Computed values

Calculations on Ti4N3 (C2/m) with anisotropic Eliashberg theory in r2SCAN yield a Tc within anisotropic Migdal-Eliashberg theory at the r2SCAN level of 0.9 K.

Calculations on nickel manganite (P4$_{1}$22) (gap: HSE06, wavelength: 589, thickness: 500) with r2SCAN+U with independent particles and HSE06's gap, at 589 nm yield a refractive index n at 589 nm (below the direct band gap) of 2.93 and a birefringence Δn at 589 nm for a photon energy below the direct gap of 0.039.

Calculations on Ba$_{3}$Ta$_{2}$O$_{5}$N$_{2}$ (Cmc2$_{1}$) with r2SCANh yield an ε(0) of 35.4.

With DFT-r2SCAN, we obtain for RbUSbO$_{6}$ (P4$_{1}$) a shear elastic modulus of 58 GPa and a Young's modulus of 141 GPa.